Calculated properties

Formula & Symmetry & System & Theory & Remark & Result \\
\hline
Ti3Zr4HfSi8 & Pm & +1.5% equibiaxial strain in (001) & WC & - & density of states within about 0.4 eV of the Fermi level 0.382 states/eV per atom \\
cubic double perovskite GaSr2SbO6 & - & +2% equibiaxial strain in (110) & RPBE & - & volume 14 Å³/atom \\
Al9CdFeMo & P-6m2 & - & GGA-PBE & - & volume 17 Å³/atom \\
YHg & Pm-3m & - & GGA-PBE & - & density of states within about 0.2 eV of the Fermi level 1.052 states/eV per atom; mean Fermi velocity 3.592 10⁵ m/s; shear modulus (Hill average) 27.32 GPa; Young's modulus (Hill average) 71.83 GPa; elastic constant C11 88.83 GPa; elastic constant C12 52.57 GPa \\
SrTiO3 (strontium titanate) & Amm2 & at 4.5 gigapascals & GGA-PBEsol & - & longest distance from Sr to its first shell of neighbours 2.741 Å; change in volume -2.409 % \\
Na2TaNbO6 & Fm-3m & - & B3LYP & - & computed smallest direct gap 3.543 eV \\
TiCoPtCu & Pmmm & - & MACE-MPA-0 (machine-learned potential) & - & energy of formation -0.5 eV/atom \\
GeSnS2Se2 & P3m1 & - & r²SCAN & doubtful: it includes the strain energy of another functional's geometry & energy of formation -0.3 eV/atom \\